Zr2Sn in Pnma, (210) surface by r2SCAN -> work function 4.09 eV